Simulation summary

- (01-12) eta-Hf3N2 surface (R-3m): r²SCAN surface energy 2.47 J m⁻²
- (0 1 3) Zr3Fe4Si4 surface (Immm): r²SCAN surface energy 2.13 J m⁻²
- (0 1 0) Fe2NiB surface (Pnma): r²SCAN surface energy 2.58 J m⁻²
- (2 1 1) HgNi2O4 surface (I41/amd): r2SCAN+U+rVV10 (remark: may be polar) surface energy 1.25 J m⁻²
- (1 1 1) Tl2CdBr2Cl2 surface (Ama2): r2SCAN+rVV10 surface energy 0.24 J m⁻²
- (11-23) CaLaAl surface (P63/mmc): r²SCAN surface energy 0.98 J m⁻²
- Y4Rh9Si5 (R-3m), (01-18) surface: r²SCAN surface energy 1.86 J m⁻²
- (1 1 0) V2WMo surface (F-43m): r²SCAN surface energy 3.01 J m⁻²
- WCd11As24 (C222), (110) surface: r2SCAN+rVV10 surface energy 0.52 J m⁻²
- CoAl2 (Fm-3m), (331) surface, no spin: r²SCAN surface energy 1.70 J m⁻²
- Lu2S3 (Fddd), (100) surface: r²SCAN surface energy 0.59 J m⁻²
- CdGa4As4S (R3m), (11-26) surface: r2SCAN+rVV10 (remark: may be polar) surface energy 1.03 J m⁻²
- (0 4 1) ZrSi2-type TiGe2 surface: r²SCAN surface energy 1.13 J m⁻²
- Sn16TeS31 (R3m), (02-21) surface: r²SCAN surface energy 0.36 J m⁻²
- (0 0 1) Tl2ThTe3 surface (C2/m): r²SCAN surface energy 0.18 J m⁻²
- (7 1 -1) Ga4SiO8 surface (C2/m): r²SCAN surface energy 1.22 J m⁻²
- (1 0 0) L10 NiCu surface (P4/mmm): r²SCAN surface energy 2.08 J m⁻²
- (1 0 1) HfRhSi surface (Pnma): r²SCAN surface energy 2.27 J m⁻²
- (1 0 0) β-LiGaO2 surface: r²SCAN surface energy 1.49 J m⁻²
- (1 1 0) PbSn3 surface (P-4m2): r²SCAN surface energy 0.55 J m⁻²
- (1 2 -1) Au(NO2)(NO3)4 surface (P21/c): r2SCAN+rVV10 surface energy 0.24 J m⁻²
- (10-10) Mg2Mn3O8 surface (P63mc): r2SCAN+U surface energy 1.28 J m⁻²
- (11-20) Hf5NiPb3 surface (P63/mcm), no spin: r2SCAN+rVV10 surface energy 1.58 J m⁻²
- (1 1 0) Rh2FeSn surface (Fm-3m): r²SCAN surface energy 1.41 J m⁻²